crystal	space group	case	method	γ$_{surf}$ [J m-2]
SrSn$_2$Te$_3$	Pmc2$_1$	(110)-oriented surface, film 8.0 angstroms in thickness	GGA-PBEsol	0.35